Computed values

Ni3In2Se2 (R-3m) by HSE06 hybrid DFT → atomic volume 17.2 Å³ per atom
Cs2TlInF6 (Fm-3m) by MACE-MPA-0 (machine-learned potential) → atomic volume 22.4 Å³ per atom